Simulation summary

At the r²SCAN level, AgAl7 (R-3m) shows a density of states within about 0.4 eV of the Fermi level of 0.330 states/eV per atom.
At the r²SCAN level, Mn_Ru in B2 TiRu (Pm-3m, no. 221) (site fraction 1/16) (remark: doubtful: the average over energy may be far from the value at the Fermi level itself, and can even change the other way) shows a density of states within about 0.4 eV of the Fermi level of 0.240 states/eV per atom.